Simulation summary

* MgCdSSe (P3m1), (11-20) surface, 4.2 Å film: LDA valence band maximum below the vacuum level 6.54 eV